Computed values

When a vacancy–F defect pair (V_Si–F_C) in 4H-carborundum (P6₃mc, hexagonal) (4H polytype, charge +2, spin 3/2, on the hexagonal site of Si and the quasi-cubic site of C, about Cs symmetry, nucleus: Si with 4 C at 1.85 to 1.90 Å, 1.85 Å from the atom with the most spin, mean of 2 alike, the lower in isotropic coupling's size of 2 such) is calculated with DD-PBE0 on HSE06 geometries (remark: a state with opposed spins is lower; not HSE06's ground state; the isotropic part lacks core polarization), the isotropic hyperfine constant a(²⁹Si) is 10.2 MHz and the axial component b of the ²⁹Si hyperfine tensor (A∥ = a + 2b) is 0.10 MHz.
When substitutional Ni (Ni_Si) in diamond cubic elemental silicon (Fd-3m, cubic) (charge -2, spin 1, about C3v symmetry, nucleus: Si with 1 Ni at 2.26 Å and 3 Si at 2.33 to 2.34 Å, 2.26 Å from the atom with the most spin) is calculated with DD-PBE0 on HSE06 geometries (remark: rough, as it's sensitive to the k-mesh; the isotropic part lacks core polarization), the isotropic hyperfine constant a(²⁹Si) is 11.9 MHz and the axial component b of the ²⁹Si hyperfine tensor (A∥ = a + 2b) is -0.36 MHz.
When a native Si interstitial (Siᵢ) in low quartz (silicon(IV) oxide) (charge +3, spin 1/2, about C1 symmetry, nucleus: Si with 3 O at 1.58 to 1.78 Å and 1 Si at 2.61 Å, part of the defect and with the most spin) is calculated with PBEsol on HSE06 geometries (remark: this charge is never the stable one; the isotropic part lacks core polarization), the isotropic hyperfine constant a(²⁹Si) is -1812 MHz and the axial component b of the ²⁹Si hyperfine tensor (A∥ = a + 2b) is -49.0 MHz.
We ran HSE06 hybrid DFT on a Ge-for-N substitution (Ge_N) in β-trisilicon tetranitride (charge 0, spin 1/2, on the N site with 3 Si at a mean 1.73 Å, about C3h symmetry, nucleus: Si with 3 N at 1.71 to 1.73 Å and 1 Ge at 2.14 Å, 2.14 Å from the atom with the most spin, mean of 3 alike) (remark: this charge is never the stable one; the isotropic part lacks core polarization) and found that its isotropic hyperfine constant a(²⁹Si) is 32.5 MHz and its axial component b of the ²⁹Si hyperfine tensor (A∥ = a + 2b) is 1.82 MHz.
When a Zr vacancy (V_Zr) in zircon (ZrSiO₄) (charge -3, spin 1/2, about Cs symmetry, nucleus: Si with 4 O at 1.58 to 1.66 Å, 3.24 Å from the atom with the most spin) is calculated with DD-PBE0 on HSE06 geometries (remark: this charge is never the stable one; the state is in doubt; the isotropic part lacks core polarization), the isotropic hyperfine constant a(²⁹Si) is 0.58 MHz and the axial component b of the ²⁹Si hyperfine tensor (A∥ = a + 2b) is -0.36 MHz.
We ran PBEsol on HSE06 geometries on an O–Si defect pair (Oᵢ–Si_Hf) in baddeleyite-type hafnium dioxide (charge +1, spin 1/2, about C1 symmetry, nucleus: Si with 6 O at 1.72 to 1.88 Å, part of the defect, 1.83 Å from the atom with the most spin) (remark: the isotropic part lacks core polarization) and found that its isotropic hyperfine constant a(²⁹Si) is 16.5 MHz and its axial component b of the ²⁹Si hyperfine tensor (A∥ = a + 2b) is -0.43 MHz.